Relaxed structures from a DFT study of the ligand transfer F* + AlCl(CH3)2 → CH3* + AlFCl(CH3), which hands CH3 to a top Al atom (originally bonded to 6 F) on α-AlF3(01-12) at its sixfold site

They can include metastable forms and reference structures, such as a clean host or a free molecule. Learned potentials proposed many of the starting structures, and made any amorphous part.

A slab (Al49C2ClF144H6), relaxed in r2SCAN+rVV10 with the first 56 atoms held:
202
Lattice="13.872 0 0 0.5614 13.8607 0 0 0 27.5" pbc="T T F"
F 6.68 0.451 6
F 13.616 0.451 6.001
F 3.353 3.916 6
F 10.285 3.914 6.001
F 6.958 7.379 6.001
F 13.898 7.383 6
F 3.633 10.847 6
F 10.57 10.849 6
F 1.965 0.369 7.363
F 8.901 0.369 7.363
F 3.991 1.794 7.396
F 10.927 1.794 7.397
F 5.574 3.834 7.363
F 12.509 3.834 7.362
F 0.663 5.26 7.395
F 7.6 5.259 7.396
F 2.246 7.3 7.363
F 9.181 7.299 7.362
F 4.272 8.725 7.396
F 11.207 8.725 7.395
F 5.854 10.765 7.363
F 12.791 10.765 7.363
F 0.944 12.19 7.396
F 7.88 12.19 7.396
Al 0.153 0.141 7.579
Al 7.089 0.141 7.579
Al 3.762 3.606 7.579
Al 10.697 3.606 7.58
Al 0.434 7.072 7.579
Al 7.37 7.071 7.579
Al 4.042 10.536 7.579
Al 10.978 10.537 7.579
Al 3.605 0.18 7.966
Al 10.541 0.18 7.967
Al 0.277 3.646 7.966
Al 7.214 3.645 7.967
Al 3.886 7.111 7.966
Al 10.822 7.111 7.965
Al 0.559 10.576 7.966
Al 7.494 10.576 7.966
F 6.93 1.913 8.076
F 13.866 1.913 8.076
F 2.002 3.298 8.083
F 8.938 3.297 8.086
F 3.603 5.378 8.076
F 10.539 5.378 8.075
F 5.611 6.763 8.085
F 12.546 6.763 8.082
F 7.211 8.843 8.075
F 14.147 8.843 8.077
F 2.283 10.227 8.084
F 9.219 10.228 8.083
F 3.883 12.308 8.076
F 10.819 12.308 8.077
F 5.891 13.693 8.084
F 12.827 13.693 8.084
F 4.137 3.342 9.425
F 11.079 3.343 9.42
F 0.812 6.806 9.424
F 7.747 6.796 9.419
F 4.421 10.265 9.42
F 11.358 10.267 9.424
F 1.097 13.734 9.419
F 8.009 13.75 9.458
F 3.314 0.608 9.618
F 10.243 0.595 9.621
F 6.899 4.056 9.619
F 13.839 4.073 9.614
F 3.572 7.535 9.616
F 10.507 7.538 9.614
F 7.167 11.009 9.604
F 14.117 10.998 9.615
F 7.877 8.937 10.844
F 5.467 0.594 10.947
F 12.403 0.602 10.875
F 0.672 2.021 10.878
F 7.603 2.009 10.933
F 2.129 4.069 10.883
F 9.063 4.064 10.868
F 4.273 5.482 10.885
F 11.212 5.488 10.873
F 5.735 7.527 10.881
F 12.673 7.533 10.879
F 0.949 8.947 10.882
F 2.412 10.992 10.878
F 9.346 10.983 10.868
F 4.561 12.408 10.878
F 11.506 12.403 10.885
Al 0.275 0.279 11.135
Al 3.88 3.741 11.143
Al 10.814 3.742 11.134
Al 0.552 7.208 11.14
Al 7.488 7.201 11.133
Al 4.162 10.672 11.131
Al 11.101 10.675 11.141
Al 7.222 0.268 11.218
Al 10.96 7.213 11.349
Al 0.695 10.677 11.349
Al 7.63 10.664 11.31
Al 3.747 0.28 11.356
Al 10.693 0.277 11.372
Al 0.415 3.747 11.351
Al 7.352 3.74 11.356
Al 4.021 7.209 11.351
F 3.489 2.045 11.618
F 10.432 2.047 11.609
F 5.595 3.428 11.617
F 12.534 3.428 11.611
F 7.1 5.511 11.611
F 14.037 5.512 11.615
F 2.269 6.889 11.615
F 9.204 6.891 11.613
F 3.774 8.974 11.615
F 10.708 8.976 11.613
F 5.879 10.34 11.604
F 12.816 10.346 11.617
F 7.388 12.407 11.627
F 14.322 12.438 11.612
F 2.553 13.812 11.595
F 9.509 13.791 11.612
F 13.867 0.747 12.87
F 3.574 4.208 12.883
F 10.506 4.241 12.858
F 7.182 7.683 12.876
F 14.119 7.671 12.88
F 3.869 11.14 12.871
F 10.78 11.126 12.885
F 6.969 0.674 12.969
F 8.017 10.305 13.022
F 0.806 3.485 13.072
F 7.747 3.501 13.071
F 4.409 6.934 13.073
F 11.349 6.961 13.073
F 1.09 10.395 13.065
F 4.648 13.859 13.076
F 11.673 13.856 13.07
F 11.237 2.173 14.31
F 8.143 12.443 14.294
F 9.104 0.629 14.361
F 4.261 2.145 14.437
F 5.725 4.115 14.43
F 12.67 4.135 14.425
F 0.937 5.617 14.435
F 7.883 5.615 14.415
F 2.396 7.569 14.434
F 9.328 7.592 14.411
F 4.548 9.069 14.388
F 12.948 11.041 14.409
F 1.252 12.529 14.382
Al 0.384 0.409 14.518
F 2.125 0.635 14.472
Al 3.986 3.882 14.531
Al 10.927 3.889 14.498
Al 7.595 7.34 14.52
Al 0.65 7.352 14.531
F 11.477 9.093 14.452
Al 4.246 10.798 14.517
Al 11.206 10.834 14.54
F 6.014 10.996 14.472
Al 7.382 0.359 14.704
Al 7.793 10.757 14.772
Al 3.895 0.388 14.913
Al 7.498 3.849 14.907
Al 0.553 3.862 14.916
Al 4.161 7.326 14.909
Al 11.094 7.334 14.917
Al 0.835 10.801 14.899
F 5.654 0.038 15.035
Al 10.827 0.45 14.974
F 12.652 0.057 15.086
F 0.241 2.064 15.115
F 7.175 2.084 15.104
F 2.356 3.565 15.101
F 9.309 3.555 15.085
F 3.856 5.533 15.141
F 10.783 5.537 15.111
F 5.97 7.036 15.097
F 12.893 7.034 15.108
F 0.521 9 15.13
F 2.631 10.461 15.091
F 9.55 10.484 15.089
F 4.134 12.428 15.141
F 7.467 9.007 15.157
F 11.066 12.461 15.152
F 8.311 13.754 16.423
F 3.648 0.766 16.518
F 0.269 4.259 16.506
F 7.235 4.292 16.491
F 10.774 7.728 16.5
F 3.901 7.777 16.489
F 0.565 11.232 16.482
F 7.503 11.251 16.46
C 10.656 1.069 16.814
H 9.716 1.588 17.027
H 11.462 1.774 17.058
H 10.74 0.266 17.548
Al 8.026 12.501 17.661
H 5.723 13.384 18.238
Cl 9.895 11.753 18.268
C 6.571 12.988 18.804
H 6.214 12.14 19.394
H 6.873 13.762 19.513

A slab (Al49C2ClF144H6), relaxed in r2SCAN+rVV10 with the first 56 atoms held:
202
Lattice="13.872 0 0 0.5614 13.8607 0 0 0 27.5" pbc="T T F"
F 6.68 0.451 6
F 13.616 0.451 6.001
F 3.353 3.916 6
F 10.285 3.914 6.001
F 6.958 7.379 6.001
F 13.898 7.383 6
F 3.633 10.847 6
F 10.57 10.849 6
F 1.965 0.369 7.363
F 8.901 0.369 7.363
F 3.991 1.794 7.396
F 10.927 1.794 7.397
F 5.574 3.834 7.363
F 12.509 3.834 7.362
F 0.663 5.26 7.395
F 7.6 5.259 7.396
F 2.246 7.3 7.363
F 9.181 7.299 7.362
F 4.272 8.725 7.396
F 11.207 8.725 7.395
F 5.854 10.765 7.363
F 12.791 10.765 7.363
F 0.944 12.19 7.396
F 7.88 12.19 7.396
Al 0.153 0.141 7.579
Al 7.089 0.141 7.579
Al 3.762 3.606 7.579
Al 10.697 3.606 7.58
Al 0.434 7.072 7.579
Al 7.37 7.071 7.579
Al 4.042 10.536 7.579
Al 10.978 10.537 7.579
Al 3.605 0.18 7.966
Al 10.541 0.18 7.967
Al 0.277 3.646 7.966
Al 7.214 3.645 7.967
Al 3.886 7.111 7.966
Al 10.822 7.111 7.965
Al 0.559 10.576 7.966
Al 7.494 10.576 7.966
F 6.93 1.913 8.076
F 13.866 1.913 8.076
F 2.002 3.298 8.083
F 8.938 3.297 8.086
F 3.603 5.378 8.076
F 10.539 5.378 8.075
F 5.611 6.763 8.085
F 12.546 6.763 8.082
F 7.211 8.843 8.075
F 14.147 8.843 8.077
F 2.283 10.227 8.084
F 9.219 10.228 8.083
F 3.883 12.308 8.076
F 10.819 12.308 8.077
F 5.891 13.693 8.084
F 12.827 13.693 8.084
F 4.148 3.339 9.42
F 0.815 6.801 9.423
F 7.745 6.807 9.423
F 4.419 10.27 9.424
F 11.358 10.267 9.416
F 1.097 13.728 9.419
F 8.025 13.736 9.422
F 11.061 3.36 9.461
F 3.289 0.606 9.615
F 10.234 0.595 9.62
F 6.92 4.068 9.622
F 13.831 4.085 9.605
F 3.568 7.535 9.614
F 10.51 7.518 9.616
F 7.175 10.999 9.614
F 14.119 10.998 9.616
F 2.139 4.068 10.848
F 5.452 0.599 10.874
F 12.398 0.592 10.874
F 0.684 2.014 10.857
F 7.603 2.018 10.888
F 4.276 5.483 10.885
F 11.215 5.472 10.934
F 5.732 7.531 10.87
F 12.678 7.521 10.871
F 0.946 8.941 10.887
F 7.877 8.948 10.883
F 2.409 10.991 10.88
F 9.34 10.993 10.867
F 4.552 12.414 10.885
F 11.495 12.407 10.872
F 9.076 4.069 10.951
Al 0.27 0.275 11.13
Al 7.21 0.278 11.138
Al 3.887 3.744 11.133
Al 0.552 7.203 11.138
Al 7.485 7.208 11.14
Al 4.16 10.674 11.14
Al 11.095 10.673 11.13
Al 10.828 3.733 11.223
Al 3.741 0.283 11.349
Al 0.425 3.743 11.311
Al 4.023 7.214 11.348
Al 7.63 10.678 11.349
Al 10.683 0.271 11.372
Al 7.358 3.748 11.364
Al 10.958 7.207 11.35
Al 0.694 10.673 11.35
F 3.491 2.049 11.613
F 10.434 2.026 11.628
F 5.595 3.425 11.612
F 12.57 3.399 11.615
F 7.092 5.512 11.616
F 14.054 5.499 11.62
F 2.271 6.886 11.611
F 9.2 6.893 11.612
F 3.772 8.975 11.617
F 10.707 8.975 11.593
F 12.814 10.349 11.609
F 5.875 10.354 11.613
F 7.376 12.439 11.611
F 14.324 12.437 11.617
F 2.549 13.82 11.612
F 9.482 13.809 11.611
F 6.876 0.741 12.869
F 13.841 0.762 12.864
F 3.562 4.207 12.879
F 14.119 7.646 12.886
F 7.153 7.674 12.873
F 3.856 11.143 12.879
F 10.78 11.136 12.857
F 0.893 3.477 13.027
F 10.592 4.141 12.978
F 4.116 0.018 13.075
F 7.713 3.476 13.085
F 4.407 6.939 13.07
F 11.371 6.971 13.054
F 1.092 10.383 13.065
F 8.011 10.406 13.07
F 11.643 13.842 13.077
F 12.751 4.153 14.327
F 9.316 7.598 14.345
F 1.228 12.533 14.35
F 2.104 0.637 14.445
F 9.037 0.636 14.365
F 11.239 2.109 14.392
F 4.236 2.152 14.418
F 5.721 4.1 14.436
F 7.861 5.621 14.44
F 2.387 7.566 14.404
F 4.535 9.077 14.411
F 11.5 9.083 14.358
F 6.004 11.028 14.44
F 12.954 11.026 14.398
F 8.142 12.539 14.416
Al 0.364 0.399 14.503
Al 7.307 0.418 14.512
Al 3.989 3.889 14.524
F 0.947 5.613 14.545
Al 0.644 7.374 14.542
Al 7.585 7.355 14.518
Al 4.263 10.816 14.528
Al 11.203 10.808 14.5
Al 10.988 3.852 14.725
Al 0.575 3.842 14.785
Al 3.88 0.398 14.919
Al 7.505 3.861 14.923
Al 4.157 7.336 14.905
Al 11.074 7.355 14.877
Al 0.835 10.808 14.897
Al 7.78 10.792 14.917
Al 10.794 0.418 14.983
F 5.673 0.097 15.091
F 12.648 0.081 15.134
F 0.244 2.08 15.089
F 7.174 2.054 15.14
F 2.339 3.578 15.125
F 9.272 3.554 15.09
F 3.842 5.53 15.128
F 10.776 5.594 15.063
F 5.95 7.035 15.097
F 12.892 7.048 15.109
F 7.456 8.995 15.139
F 2.635 10.495 15.098
F 9.575 10.474 15.077
F 11.082 12.432 15.111
F 4.132 12.463 15.137
F 0.535 9.012 15.151
F 11.526 3.618 16.448
F 10.741 7.846 16.431
F 3.588 0.827 16.5
F 0.226 4.143 16.501
F 7.188 4.261 16.508
F 3.84 7.74 16.487
F 7.505 11.214 16.501
F 0.556 11.273 16.469
C 10.35 0.771 16.849
H 9.786 1.696 16.998
H 10.296 13.823 17.26
H 11.224 0.833 17.502
Al 12.752 3.957 17.7
H 13.433 1.56 18.261
Cl 12.442 5.91 18.374
C 13.11 2.442 18.821
H 12.232 2.152 19.402
H 13.903 2.678 19.536
